Simulation summary

A 2D sheet of BiCl$_{3}$ was studied in DFT (PBE), where its ionisation energy equals 7.78 eV. A 2D sheet of MoS$_{3}$ was studied in PBE+U, where its ionisation energy equals 6.12 eV. A 2D sheet of PtSe$_{2}$ was studied in DFT (PBEsol), where its ionisation energy equals 5.81 eV. A 2D sheet of Hf$_{2}$TiS$_{6}$ (+1.5% in-plane biaxial strain) was studied in rev-vdW-DF2, where its ionisation energy equals 6.39 eV.